## HfNb (space group P21/m)
PET-OMat-S (machine-learned potential) results
lowest ω_opt(Γ) (< 0 if imaginary): 67.01 cm-1

## Au3 Hf2 Mg1 (space group P4/mmm), 5 GPa
GGA-PBEsol results
lowest ω_opt(Γ) (< 0 if imaginary): 58.97 cm-1

## Hf4PtCu (space group P4/mmm)
SevenNet-0 (machine-learned potential) results
V/N: 19.4 A^3/atom

## Al3 Co4 Si4 (space group I-43m)
r²SCAN results
ρ_calc: 4.662 g cm⁻³
average nearest-neighbor distance: 2.260 Å
unit-cell parameter a: 6.736 Å
⟨d⟩ from the Al site to its 8 NNs: 2.769 Å

## At3 Ca5 P3 Sr1 (space group Cm), 3 GPa
r²SCAN results
unit-cell parameter a: 7.416 Å
length of lattice vector b: 12.85 Å
c-axis length: 7.831 Å
ρ_calc: 4.743 g cm⁻³
average nearest-neighbor distance: 2.947 Å
distance from phosphorus to the closest atom in its first coordination shell: 2.797 Å

## Cr1 Ti2 (space group Cmcm), under uniaxial strain of +2.4% in the [010] direction, other dimensions fixed
r²SCAN results
lowest ω_opt(Γ) (< 0 if imaginary): 111.2 cm-1

## Ca1 Li2 O4 Ti1 (space group I-42m)
PBEsol+D3(BJ) results
formation energy per atom: -2.83 eV per atom

## Cr1 Ta4 (space group I4/m)
r²SCAN results
lowest ω_opt(Γ) (< 0 if imaginary): 108.5 cm-1